{"formula": "Nb2Ta2NaO6", "sg": "P4/mmm", "xc": "r²SCAN+rVV10", "calculated band gap [eV]": 0.00}
{"formula": "ZnNa2Se2", "sg": "Ibam", "xc": "r²SCAN+rVV10", "hot-electron cooling rate via polar phonon emission [eV/ps]": 1.632, "hot-electron polar optical phonon emission time [fs]": 10.6, "m_e* (hot electrons) [m_e]": 0.230, "Pekar factor 1/ε_∞ − 1/ε_0 for hot-carrier cooling": 0.1181}
{"formula": "V2Pd", "sg": "Fmmm", "xc": "DFT-PBEsol", "average volume per atom [Å³ per atom]": 13.5}
{"formula": "Heusler MnCo2Si", "xc": "DFT-r2SCAN", "net magnetization [μB per atom]": 1.25, "measured": "saturation moment per atom 1.27 μB"}
{"formula": "AlNaSe2", "sg": "Fdd2", "xc": "r²SCAN+rVV10", "lowest Γ-point optical vibrational wavenumber [cm⁻¹]": 59, "frequency of the highest optical mode at the Γ point (LO–TO splitting included) [cm⁻¹]": 431, "average frequency of the IR-active modes [cm⁻¹]": 126}
{"formula": "GaAc2RbSb2O10", "sg": "P4/mmm", "xc": "DFT-HSE06", "net magnetization [μB per atom]": 0.00}
{"formula": "MnTlIO6", "sg": "P312", "xc": "r²SCAN+U", "maximum atomic magnetic moment μ_max [μB]": 2.63, "saturation magnetization [T]": 0.00, "min(E_non-FM) − E_FM [meV per magnetic atom]": -2}
{"formula": "BaSrNH", "sg": "R3m", "xc": "r²SCAN+rVV10", "pressure coefficient of the mean refractive index [10⁻³ per GPa]": 21.84, "largest stress-optical coefficient [per TPa]": 28.98, "largest longitudinal-mode acousto-optic figure of merit [10⁻¹⁵ s³/kg]": 31.65, "Brillouin figure (n⁷p²/ρv)_max [10⁻⁹ m² s/kg]": 1359}
{"formula": "Zn2Li2Rb3Te7", "sg": "C2/m", "xc": "r²SCAN+rVV10", "average volume per atom [Å³ per atom]": 31.9}
{"formula": "Pb2Li4Si3O12", "sg": "R-3c", "xc": "DFT-r2SCAN", "formation energy from the elements [eV per atom]": -2.15}
{"formula": "LiAlO2 (lithium aluminum oxide)", "sg": "P63mc", "xc": "DFT (LDA)", "1/α at 30.4 nm (TDDFT) [nm]": 26.5, "1/α at 58.4 nm (TDDFT) [nm]": 5.6, "TDDFT reflectance at 30.4 nm [%]": 0.71, "TDDFT reflectance at 58.4 nm [%]": 30.2}
{"formula": "Be10P2Se7", "sg": "P3m1", "xc": "r²SCAN+rVV10", "formation energy from the elements [eV per atom]": -0.74}
{"formula": "RbBSe3", "sg": "P21/c", "xc": "r²SCAN+rVV10", "D_calc [g/cm^3]": 4.19, "ΔE vs. competing phases [meV/atom]": -9, "cohesive energy of the solid [eV per atom]": 3.71}
{"formula": "ZrBa2Te4", "sg": "Pbam", "xc": "r²SCAN, of the electrons alone, at long wavelengths", "birefringence": 0.432, "RI": 2.884}
{"formula": "InS", "sg": "I4/mcm", "xc": "DFT-HSE06", "net magnetization [μB per atom]": 0.00}
{"formula": "Mo2CH", "sg": "P63/mmc", "xc": "DFT-r2SCAN", "net magnetization [μB per atom]": 0.00}
{"formula": "Pd3SrB", "sg": "Pm-3m", "xc": "DFT-PBE", "net magnetization [μB per atom]": 0.00}
{"formula": "SnCrKS4", "sg": "Pm", "xc": "r²SCANh", "r2SCANh band gap [eV]": 2.04, "r²SCANh direct–fundamental gap difference [eV]": 0.35}
{"formula": "PtMgLi2", "sg": "F-43m", "xc": "DFT-PBE", "average volume per atom [Å³ per atom]": 15.5}
{"formula": "Ni3InPb2", "sg": "P6/mmm", "xc": "DFT-r2SCAN", "D_calc [g/cm^3]": 10.70, "ΔE vs. competing phases [meV/atom]": 89, "cohesive energy of the solid [eV per atom]": 3.65, "density of states at the Fermi energy [per eV per atom]": 0.42}
{"formula": "Th3P4 (thorium(IV) phosphide)", "sg": "I-43d", "xc": "strained cells' levels (r²SCAN, without spin-orbit coupling)", "electron deformation potential [eV]": 4.7}
{"formula": "Bi4La3Ba", "sg": "Pm-3m", "xc": "DFT-r2SCAN", "r2SCAN logarithmically averaged phonon energy ħω_log [meV]": 8.2, "λ⟨ω²⟩ (r2SCAN) [meV²]": 26}
{"formula": "K3V5O14 (potassium pentavanadate)", "sg": "P31m", "xc": "DFT-HSE06", "calculated smallest direct band-gap energy E_g,dir [eV]": 3.62}
{"formula": "PtNa2S2", "sg": "Cmc21", "xc": "DFT-r2SCAN", "electronic dielectric constant": 5.70, "lowest Γ-point optical vibrational wavenumber [cm⁻¹]": 29, "frequency of the highest optical mode at the Γ point (LO–TO splitting included) [cm⁻¹]": 357}
{"formula": "ordered Ga0.5Al0.5As", "sg": "R3m", "xc": "r²SCAN+rVV10", "lowest Γ-point optical vibrational wavenumber [cm⁻¹]": 56, "frequency of the highest optical mode at the Γ point (LO–TO splitting included) [cm⁻¹]": 394}
{"formula": "ilmenite-type magnesium metatitanate", "case": "temperature: 300", "xc": "DFT-r2SCAN", "phonon thermal conductivity κ_ph in the direction where it is highest, from the Boltzmann equation with r2SCAN at 300 K [W/(m K)]": 12.34, "direction-averaged phonon thermal conductivity of the isotopically pure crystal at 300 K from the Boltzmann transport equation with r2SCAN [W/(m K)]": 12.20, "r2SCAN BTE 4ph share of heat-carrying phonon scattering at T = 300 K [%]": 4, "phonon mean free path at 50% cumulative lattice thermal conductivity at 300 K (BTE, r2SCAN) [nm]": 46.5}
{"formula": "Al5Ca7Si5H3", "sg": "P-6m2", "xc": "DFT-r2SCAN", "formation energy from the elements [eV per atom]": -0.44}
{"formula": "AlCa2AsO6", "sg": "P21/c", "xc": "DFT-r2SCAN", "D_calc [g/cm^3]": 4.59, "ΔE vs. competing phases [meV/atom]": 74, "cohesive energy of the solid [eV per atom]": 5.48}
{"formula": "AlLa2Si3", "sg": "Imm2", "xc": "DFT-r2SCAN", "electrical resistivity of a square nanowire 8 nm wide at 300 K (r2SCAN) [uOhm cm]": 29.4}
{"formula": "Os4EuSb12", "sg": "Im-3", "xc": "DFT-r2SCAN", "D_calc [g/cm^3]": 9.58, "ΔE vs. competing phases [meV/atom]": -17, "cohesive energy of the solid [eV per atom]": 4.04, "density of states at the Fermi energy [per eV per atom]": 0.78}
{"formula": "TiNd2S5", "sg": "Pbam", "xc": "DFT-HSE06", "remark": "4f levels left out", "calculated band gap [eV]": 0.35}
{"formula": "TiPbSe2", "sg": "R-3m", "xc": "DFT-r2SCAN", "D_calc [g/cm^3]": 6.80, "ΔE vs. competing phases [meV/atom]": 25, "cohesive energy of the solid [eV per atom]": 4.14, "density of states at the Fermi energy [per eV per atom]": 0.44}